Simulation summary

crystal  space group  case  theory  remark  result  measured
Ta3V3GaGe  R3  -0.75% biaxial strain in the (10-10) plane  PET-MAD-S 1.6 (machine-learned potential)  -  energy relative to the unstrained cell 1.356 meV/atom; mean in-plane stress, positive in tension -1.966 GPa  -
orthorhombic Cu₃In₃Sb₂  Pmm2, #25  -  PBEsol  -  density of states within about 0.2 eV of the Fermi level 0.396 states/eV per atom  -
hexagonal WMoO₄  P6̄m2, #187  -  PBE+D3(BJ)  -  lowest optical phonon at the zone centre (negative if imaginary) 24.29 cm⁻¹  -
beta-MoGe₂  I4/mmm, #139  under biaxial strain of +1% in the (001) plane, other dimensions fixed  PBEsol  -  density of states within about 0.2 eV of the Fermi level 0.231 states/eV per atom; mean Fermi velocity 3.896 10⁵ m/s; energy relative to the unstrained cell 3.871 meV/atom; mean in-plane stress, positive in tension 4.271 GPa  -
rhombohedral LiGeSi  R3m, #160  -  PBE  -  density of states within about 0.2 eV of the Fermi level 0.288 states/eV per atom; mean Fermi velocity 7.532 10⁵ m/s  -
tetragonal KAgTe  P4/nmm, #129  +1.5% uniaxial strain parallel to [100]  PBE  -  volume 31.7 Å³/atom  -
hexagonal Mo₃ReS₈  P6̄m2, #187  -  LDA  -  density of states within about 0.4 eV of the Fermi level 0.252 states/eV per atom  -
rhombohedral Al₂AsSb  R3m, #160  -  PBE+D3  -  formation energy -0.27 eV/atom  -
TaSi2C2Sn  Imm2  -  PBEsol  -  formation energy 0.28 eV/atom  -
cubic AuMn  Pm3̄m, #221  -  PBEsol  not the ground state  volume 15.7 Å³/atom  -
trigonal Al₃As₂Sb  P3m1, #156  -1.5% uniaxial strain parallel to [0001]  HSE06@PBE  -  theoretical band gap 1.40 eV  -
orthorhombic Ta₅MoC₃N₃  Imm2, #44  -  PBE  -  theoretical band gap 0.00 eV  -
trigonal Se  -  +1% (0001) biaxial strain  PBE+D3(BJ)  -  energy relative to the unstrained cell 0.361 meV/atom; mean in-plane stress, positive in tension 0.287 GPa  -
hexagonal Ta₃Ni₃Ge₂Si  P6̄, #174  -  MACE-MPA-0 (machine-learned potential)  -  bulk modulus 196 GPa  -
monoclinic Sn₃GeSi₂N₈  Pm, #6  under biaxial strain of +1.5% in the (100) plane, other dimensions fixed  r2SCAN  -  mean electron effective mass 0.25 m_e  -
rhombohedral MgBeZn₂S₄  R3m, #160  -1.2% uniaxial strain parallel to [11̄00]  PBEsol  -  lattice constant a 3.716 Å; lattice constant c 37.12 Å; density 3.255 g/cm³; mean distance to the nearest neighbour 2.245 Å; shortest distance from Be to its first shell of neighbours 2.077 Å; longest distance from Be to its first shell of neighbours 2.247 Å  -
Ag3Cu3Sn2  Pmm2  -  MACE-MPA-0 (machine-learned potential)  -  lowest optical phonon at the zone centre (negative if imaginary) 58.02 cm⁻¹  -
tetragonal GeTi₃Se₈  P4̄m2, #115  under 1 GPa  PET-OMat-S (machine-learned potential)  -  volume 22.0 Å³/atom  -
tetragonal LaScAl₂O₆  P4/mmm, #123  under 5 GPa  PBE  -  theoretical band gap 1.99 eV  -
TiAl3N4  P-43m  -  PBEsol  -  volume 10.9 Å³/atom  -
MgCdSn2Se4  Cmmm  +0.8% uniaxial strain along [001]  PBE  -  lattice constant a 8.256 Å; lattice constant b 11.71 Å; lattice constant c 4.178 Å; density 5.673 g/cm³; mean distance to the nearest neighbour 2.896 Å; shortest distance from Mg to its first shell of neighbours 2.849 Å  -
tetragonal ZrAl  P4/mmm, #123  +1.6% uniaxial strain parallel to [001]  revTPSS  -  density of states within about 0.2 eV of the Fermi level 0.744 states/eV per atom; mean Fermi velocity 4.919 10⁵ m/s; energy relative to the unstrained cell 1.694 meV/atom; uniaxial stress, positive in tension 1.609 GPa  -
rhombohedral SnPbGe₂  R3m, #160  under uniaxial strain of +1% in the [0001] direction, other dimensions fixed  PBE  -  mean distance to the nearest neighbour 2.724 Å; shortest distance from Pb to its first shell of neighbours 2.760 Å; longest distance from Pb to its first shell of neighbours 2.795 Å  -
trigonal Mn₂NiS₂Se  P3m1, #156  +1% (112̄0) biaxial strain  PET-OMat-S (machine-learned potential)  -  volume 15.8 Å³/atom  -
InGaP2  Cm  at 2 GPa  HSE06@PBE  -  theoretical band gap 2.05 eV  InGaP2 (phase not stated): band gap = 1.83 eV (p-type)
orthorhombic MnFe₂Ni₉  Cmmm, #65  -  LDA  -  net magnetic moment 1.18 μB/atom  -
trigonal Sr₂H₃I  P3̄m1, #164  under uniaxial strain of +2% in the [11̄00] direction, other dimensions fixed  HSE06@PBE  -  theoretical smallest direct gap 3.535 eV  -
monoclinic Co₃Cu₂  C2/m, #12  -0.8% (100) biaxial strain  AM05  -  density of states within about 0.2 eV of the Fermi level 1.083 states/eV per atom; spin polarisation near the Fermi level -68.22 %; largest spin moment on one atom 1.541 μB; energy relative to the unstrained cell 1.045 meV/atom; mean in-plane stress, positive in tension -1.938 GPa  -
cubic Na₃SbSe₄  -  -  PBE  doubtful  mean electronic relative permittivity 6.014; long-wavelength refractive index (mean over directions) 2.452  -
Zn8S7Se  P3m1  +1% uniaxial strain along [0001]  PET-OMAD-S (machine-learned potential)  -  energy relative to the unstrained cell 0.705 meV/atom; uniaxial stress, positive in tension 1.157 GPa  -
Ge2Sb2Te5  Cm  -  r2SCAN  -  volume 31.8 Å³/atom  -
β-Sn₃N₄  P6₃/m, #176  -  PBEsol+D3(BJ)  doubtful: it includes the strain energy of another functional's geometry  energy relative to the I-43d structure 22.29 meV/atom  -